Calculated properties

Na2ZrTeO6 [R-3], (11-20) surface, 5.5 Å film by r²SCAN => ionization potential 6.25 eV
CdZn$_{2}$S$_{2}$Se (10-10) surface [P6$_{3}$mc, hexagonal], d$_{slab}$ = 3.4 Å by GGA-PBEsol => ionization potential 5.70 eV
Be$_{3}$N$_{2}$ (beryllium nitride), (10-10) film, ~7 Å thick, outermost Be replaced by Mg by HISS => ionization potential 3.91 eV
GdTlSe2 [R-3m], (11-20) surface, 4.1 Å film by HSE => ionization potential 5.58 eV
Li2EuGeS4 [I-42m], (100) surface, 9.7 Å film by r²SCAN => ionization potential 4.53 eV
GaS [C2/m], sheet, 2 layers by rVV10 => ionization potential 6.03 eV; vs measured: GaS (P63/mmc): ionisation energy = 6.5 eV
Cu$_{2}$O$_{3}$ (copper(III) oxide) [Fdd2, orthorhombic], (010)-oriented surface, d$_{slab}$ = 14.9 Å by r2SCAN+D3(BJ) => ionization potential 6.90 eV
RbHg2InTe4 [I222], (010) surface, 4.4 Å film by rev-vdW-DF2 => ionization potential 5.26 eV
MgCdSeTe [Cc], (010) surface, 17.6 Å film by r2SCAN+D3(BJ)-ATM => ionization potential 6.01 eV
ReTe2 [P-1], sheet, 2 layers by r2SCAN+D3(BJ) => ionization potential 4.70 eV
ScBr$_{3}$ (scandium bromide) [R-3, rhombohedral], sheet, 1L by LDA => ionization potential 7.56 eV
KAl$_{2}$NbO$_{6}$ (001) surface [C2/c, monoclinic], d$_{slab}$ = 11.3 Å by GGA-PBEsol => ionization potential 5.74 eV